First-principles data

- PdNiIn2Bi (P3m1), (11-20) surface plane, 8.9 Å film: PBEsol vacuum work function 4.33 eV
- GeTe, neutral Ge antisite on the Te site in a sheet, 36-atom cell: r²SCAN vacuum work function 4.61 eV
- TaPt2 (I4/mmm), (110) surface plane, 11.9 Å film: HSE06 vacuum work function 4.99 eV
- Ca2PdAu, (010) film, about 9 Å thick (on the ordered crystal's own axes), with Pt for the outermost Au: HSE06 vacuum work function 3.01 eV
- V3S2, Ti substituting for V (13-fold site) in a sheet, 6.67% Ti: PBEsol (remark: doubtful) vacuum work function 4.36 eV
- Pt5Zn4Ga (P4/mmm), (101) surface plane, 8.4 Å film: PBEsol (remark: doubtful: the cells may differ in a second way, such as a distortion that only some of them made, so their differences needn't come from the stated change) vacuum work function 4.98 eV
- Zr3Co2Cu3 (P-62m), (10-10) surface plane, 11.3 Å film: LDA vacuum work function 3.98 eV
- WMo4S4Se6, Br substitutional on Se (site 1 of 6) in a sheet, 1 in 12: HSE06 (remark: doubtful) vacuum work function 4.39 eV